crystal; system; method; remark; shortest Zn-C bond distance [Å]; d_max(Zn–C) [Å]; Zn–Hf bond length to the surface [Å]; vertical position with respect to the top non-H surface atom prior to adsorption [Å]
a-HfO2 with F coverage of 6.7 nm⁻²; Zn atom (bonded to 2 C, and to Hf of the surface) of intact adsorbed ZnEt2, coverage 0.84 per nm²; r2SCAN+rVV10; "one small patch, and a learned potential made the glass; the surface is metastable, as it has a lower form; a bond of the surface opens"; 1.95; 2.00; 2.94; -0.9